Computed values

AlFeNi2 in No. 225 | r²SCAN | magnetic moment 0.9 μ_B/atom
Mg5Ti2Nb2C3O6 in P63/mmc | r²SCAN | density 4.92 g/cm3 | decomposition energy (negative if stable) 48 meV/atom | cohesive energy 6.12 eV atom⁻¹ | electronic DOS g(EF) 0.14 per eV per atom
CPtScY2 in No. 63 | r²SCAN | E_form -0.8 eV atom⁻¹
Ba24CuSb7(BO3)8 in P-3m1 | HSEsol | magnetic moment 0.0 μ_B/atom